First-principles data

| Crystal | Symmetry | System | Theory | Result |
|---|---|---|---|---|
| BaGa2InZn | F222 | - | OFR2 | cell volume per atom 22.9 Å^3/atom |
| BeTe | P42/mnm | - | BEEF-vdW | formation energy from the elements -0.26 eV per atom |
| Cd4PbSe5 | Imm2 | applied [100]–[010] shear of +1.8% | DD-RSH-CAM+SOC | theoretical Eg^dir 2.401 eV |
| Ga3PtTa2 | R-3m | - | BEEF-vdW | DOS within ~0.2 eV of EF 0.392 states/eV per atom |